Computed values

[DFT-LDA] CSn5 (P3m1) (remark: without LO-TO splitting): top zone-centre optical mode = 536 cm-1
[GGA-PBEsol] AlB4N5 (I-4m2), -2.25% biaxial strain in (001), no Poisson relaxation (remark: without LO-TO splitting): top zone-centre optical mode = 1241 cm-1
[PET-OMAD-S (machine-learned potential)] S3Sn2Sr (I4/mmm) (remark: without LO-TO splitting): top zone-centre optical mode = 222 cm-1
[BEEF-vdW] AgGaHg2Te4 (I-42m), (001)-plane biaxial strain: +1.2% (remark: without LO-TO splitting): top zone-centre optical mode = 169 cm-1
[HSE] Al4AsO3 (I4/mmm) (remark: without LO-TO splitting): top zone-centre optical mode = 758 cm-1
[r2SCAN+D3(BJ)-ATM] Ca5MgS6 (C2/m) (remark: without LO-TO splitting): top zone-centre optical mode = 294 cm-1
[r²SCAN] Pd2Fe7 (P-31m), on the lattice of Co2Fe7 (remark: doubtful: the cells may be in different spin or electronic states, so their differences needn't come from the stated change; without LO-TO splitting): top zone-centre optical mode = 444 cm-1
[r2SCAN+D3(BJ)] CsO8RbS2Sr (R3m) (remark: without LO-TO splitting): top zone-centre optical mode = 1163 cm-1
[PET-MAD-S 1.6 (machine-learned potential)] AsGa2In3P4 (Imm2) (remark: without LO-TO splitting): top zone-centre optical mode = 358 cm-1
[GGA-PBEsol] AsGaO3 (R3m) (remark: without LO-TO splitting): top zone-centre optical mode = 747 cm-1
[HISS] B6TaW2 (R-3m), -1.5% uniaxial deformation along [11-20] (remark: without LO-TO splitting): top zone-centre optical mode = 964 cm-1
[r²SCAN] InAlP2 (R3m), +2% biaxial strain in the (11-20) plane (remark: without LO-TO splitting): top zone-centre optical mode = 428 cm-1
[vdW-DF3-opt2] Cd3Hg2Se5 (R3m), +1% biaxial strain in the (10-10) plane (remark: without LO-TO splitting): top zone-centre optical mode = 181 cm-1
[r²SCAN] dicopper selenide (Cu2Se) (Pn-3m) (remark: without LO-TO splitting): top zone-centre optical mode = 334 cm-1
[GGA-PBEsol] BiAsTe3 (P21/m) (remark: without LO-TO splitting): top zone-centre optical mode = 190 cm-1
[GGA-PBEsol] O6PbRuTe (P312) (remark: without LO-TO splitting): top zone-centre optical mode = 634 cm-1
[GGA-PBEsol] InGaN2 (R-3m), at 6 GPa (remark: without LO-TO splitting): top zone-centre optical mode = 587 cm-1
[DFT-LDA] Be2CuInTe4 (I-42m) (remark: without LO-TO splitting): top zone-centre optical mode = 464 cm-1
[DFT-LDA] AuSb2Sn (Cmmm) (remark: without LO-TO splitting): top zone-centre optical mode = 149 cm-1
[PET-MAD-S 1.6 (machine-learned potential)] Ca3S2Se (P-3m1) (remark: without LO-TO splitting): top zone-centre optical mode = 316 cm-1
[GAM] Pb4SSe2Te (P-4m2) (remark: without LO-TO splitting): top zone-centre optical mode = 182 cm-1
[r²SCAN] Ba3S6Sc2 (I4/mmm) (remark: without LO-TO splitting): top zone-centre optical mode = 411 cm-1
[GGA-PBEsol] AuMg2Ni (P4/mmm) (remark: without LO-TO splitting): top zone-centre optical mode = 318 cm-1
[DFT-LDA] CoAlSi (P21/m), at 6 GPa (remark: without LO-TO splitting): top zone-centre optical mode = 491 cm-1